Calculated properties

α-cristobalite SiO2(101) slab with single (Q3) silanols at a coverage of 4.9 nm⁻², O atom (bonded to C and Al) of intact adsorbed Al(OiPr)3, adsorption density 0.61 nm⁻² | r2SCAN on r2SCAN+rVV10 geometries | ground-state partial charge on O from Bader analysis: -1.41 e | Bader charge on O in the core-hole state, including the charge of the hole: -0.78 e | adsorbate's uptake of Bader electrons in response to core ionisation (overstates the charge transfer): 0.07
monoclinic HfO2(-111) hydroxylated to 2.3 bridged and 2.3 terminal OH groups/nm², O atom (bonded to Ru, and to Hf of the surface; one of 2 alike) of intact adsorbed RuO4, adsorption density 0.76 nm⁻² | r2SCAN on r2SCAN+rVV10 geometries | ground-state partial charge on O from Bader analysis: -0.81 e | highest minus lowest initial-state O 1s core-level shift (CLS) among like atoms: 0.12 eV
sapphire (Al2O3), complex of the H interstitial and a native O interstitial, charge state +1 | r2SCAN meta-GGA | QTAIM charge of a single O atom 0.7 Å away from the defect centre: -0.88 e | QTAIM charge of a single O atom 1.7 Å away from the defect centre: -1.59 e | QTAIM charge of a single O atom 1.8 Å away from the defect centre: -0.85 e | average partial charge from Bader analysis of 3 aluminum atoms 2.2 Å away from the defect center: 2.51 e | QTAIM charge of a single O atom 2.2 Å away from the defect centre: -1.65 e | QTAIM charge of a single O atom 2.3 Å away from the defect centre: -1.67 e
ZnGaInO4 [P2/m], complex of a Hf substitutional on In and a vacancy on the Zn sublattice, row-type Ga/Zn order, net charge -1, at the In position surrounded by 6 O between 2.17 and 2.23 Å away | r2SCAN meta-GGA | QTAIM charge of a single O atom 1.3 Å away from the defect centre: -1.24 e | QTAIM charge of a single O atom 1.5 Å away from the defect centre: -1.28 e | QTAIM charge of a single O atom 2.7 Å away from the defect centre: -1.30 e | QTAIM charge of a single O atom 2.8 Å away from the defect centre: -1.32 e | QTAIM charge of a single Zn atom 2.8 Å away from the defect centre: 1.34 e | QTAIM charge of a single Ga atom 2.9 Å away from the defect centre: 1.93 e